DFT results

MnOs6Tc (space group P-6m2, No. 187) was studied in r2SCAN meta-GGA, where its density equals 19.47 g/cm³, its cohesive energy equals 7.29 eV/atom and its states at Fermi level equals 0.59 per eV per atom.

BiLaPdS5 (space group P21/c, No. 14) was studied in r2SCAN+rVV10, where its density equals 5.76 g/cm³, its energy above competing phases equals 140 meV/atom and its cohesive energy equals 4.27 eV/atom.

In2Pt2Te5 (space group P2/m, No. 10) was studied in r2SCAN+rVV10, where its net moment equals 0.00 μB per atom.

a (0 0 1)-oriented AsB3P2 surface (space group Imm2, No. 44) was studied in r2SCAN+rVV10 (remark: may be polar), where its surface energy equals 2.18 J/m².

Within r2SCAN+rVV10, Au6Sb (space group R-3) (no spin) is found to have an energy of formation of 0.07 eV per atom.

CsFMoO3 (space group P4bm, No. 100) was studied in r2SCAN+rVV10, where its density equals 4.94 g/cm³, its energy above competing phases equals 5 meV/atom and its cohesive energy equals 5.17 eV/atom.

Within r2SCAN+rVV10, a (0 1 3)-oriented BiHgNa surface (space group Pnma, No. 62) (remark: perhaps lowered by a distortion) is found to have a surface energy of 0.36 J/m².

Within r2SCAN+rVV10, BiO6Sc3 (space group P21, No. 4) is found to have a density of 5.66 g/cm³, an energy above competing phases of 55 meV/atom and a cohesive energy of 6.45 eV/atom.

Within diffusion Monte Carlo on cohesion (with LDA's fixed nodes), Al3BC4Si (space group R3m, No. 160) is found to have a cohesive energy by diffusion Monte Carlo of 5.94 eV per atom.

KLaO9ReSrTi2 (space group P3m1, No. 156) was studied in r2SCAN+U, where its density equals 6.30 g/cm³ and its energy above competing phases equals 49 meV/atom.

Within r2SCAN+U, CuRu2O6 (space group Pbcn) is found to have a density of 6.33 g/cm³.

AuNbSn2 (space group P1, No. 1) was studied in r2SCAN meta-GGA, where its net moment equals 0.00 μB per atom.

Within r2SCAN meta-GGA, CaLaO2 (space group P4/nmm, No. 129) is found to have an energy of formation of -3.10 eV per atom.

Within r2SCAN meta-GGA, F6ScY (space group P21/m, No. 11) is found to have a net moment of 0.00 μB per atom.

BiF3Sc2 (space group P2/m, No. 10) was studied in r2SCAN+rVV10, where its energy of formation equals -3.10 eV per atom.

C5Si4V (space group I-4, No. 82) (double counting: fixed, bands: pbesol, kelvin: 600) was studied in PBEsol+DMFT at 600 K with a fixed double counting, where its magnetic ions' share of the states at the poorer edge of the gap by DMFT, taken as 0 if there is no gap or a wide band sets it equals 0.00 %.

Within r2SCAN meta-GGA, OZr3 (space group P-31m, No. 162) is found to have an energy of formation of -1.47 eV per atom.

Within r2SCAN meta-GGA, Co3NiSn2 (space group P-3, No. 147) (remark: the magnetic order is undecided) is found to have a largest atomic moment of 1.91 μB, a magnetisation of 0.62 T, a size of the spin polarisation at Fermi level of 46 % and a lead of parallel spins over the best other order of 0.0 meV per magnetic atom.

CGe2 (space group C222, No. 21) was studied in r2SCAN meta-GGA, where its energy of formation equals 0.11 eV per atom.

IrO6Y3 (space group R-3, No. 148) was studied in r2SCAN meta-GGA, where its shear modulus equals 37 GPa and its Young's modulus equals 99 GPa.

Within r2SCAN+rVV10, As3CrFe3 (space group C2/m, No. 12) (remark: the magnetic order is undecided) is found to have a net moment of 0.33 μB per atom.

The (100) surface of Na2Mg3Pb2 (space group Ibam) was studied in r2SCAN meta-GGA, where its surface energy equals 0.49 J/m².

Within r2SCAN meta-GGA, Rh2S6SiZn (space group Imma, No. 74) is found to have a volume of 17.8 Å³ per atom.

Within r2SCAN meta-GGA, BaGa2MoS6 (space group P21, No. 4) is found to have a volume of 25.4 Å³ per atom.